DFT results

crystal	case	theory	remark	result
(001) face of monoclinic HfO₂, reconstructed while bare and then modified by replacing O with 2 F at 5.7 per nm²	recoil ejection of HfF4 from the surface, collective kick of the HfF₄ unit (shared ligands in) along the surface normal, outward, 3 Hf–O and 3 F–Hf bonds to the surface, Hf at −1.69 Å relative to the highest atom, 1.06 nm² cell, 0 K	r²SCAN+rVV10 on r²SCAN geometries	not checked against measurements	rigid separation energy of neutral HfF₄ from the surface (no atoms relaxed) 11.26 eV
2×1 reconstructed Si₀.₅Ge₀.₅(100) surface, each dimer atom bearing one H, with O added at a density of 3.3 per square nanometre	recoil ejection of SiO2 from the surface, outward-normal kick to the whole SiO₂ group incl. shared ligands, 1 Si-Ge, 1 Si-O and 2 O-Si bonds to the surface, Si 2.69 Å below the highest atom, 1.22 nm² cell, 0 K	PBEsol on r²SCAN geometries	not checked against measurements	rigid separation energy of neutral SiO₂ from the surface (no atoms relaxed) 12.77 eV